With DFT (r2SCAN), we obtain for Tm3PbSi (Pm-3m) a volume of 30.7 Å³ per atom.

With MACE-MPA-0 (machine-learned potential), we obtain for TiTaNbMo6 (P312) (-1.5% biaxial strain parallel to (0001)) an energy relative to the unstrained cell of 7.068 meV/atom and a mean in-plane stress, positive in tension of -4.639 GPa.

Calculations on rosiaite-type NiSb2O6 (P-31m) with PET-OMat-S (machine-learned potential) yield an elastic constant C44 of 49.67 GPa, a Poisson's ratio (Hill average) of 0.289, a longitudinal speed of sound in a polycrystal of 5.789 km/s, a transverse speed of sound in a polycrystal of 3.153 km/s and an elastic Debye temperature of 458.3 K.

Calculations on Ir3AgCu4 (Cm) with SOGGA (remark: doubtful: it includes the strain energy of another functional's geometry) yield an energy of formation of 0.22 eV per atom.

Calculations on Cu2HgPbS2Se2 (Fmm2) with DFT-PBEsol yield an energy of formation of -0.20 eV per atom.

With DFT-PBEsol, we obtain for Na2AgRhCl6 (Fm-3m) a mean electron mass of 0.41 electron masses.

Calculations on ZrTiV2Pd12 (I4/mmm) with MACE-MPA-0 (machine-learned potential) yield an energy of formation of -0.47 eV per atom.

Calculations on LiCaBN2 (I-4m2) with hybrid DFT (HSE06) (remark: doubtful) yield a hole mass (harmonic mean over directions) of 2.953 m_e.

With SOGGA, we obtain for Eu2Rh2Al8SiGe3 (I4mm) (pressure: 16 GPa) a net moment of 0.86 μB per atom.

Calculations on Co5Ag3 (P3m1) (FM) with DFT-PBEsol yield a density of states within about 0.2 eV of the Fermi level of 0.841 states/eV per atom, a spin polarisation near the Fermi level of -62.78 % and a largest spin moment on one atom of 1.759 μB.

With rev-vdW-DF2, we obtain for GaAlBi2 (P63mc) an energy of formation of 0.21 eV per atom.

With SevenNet-l3i5 (machine-learned potential), we obtain for Ru2Te (P63/mmc) a volume of 18.5 Å³ per atom.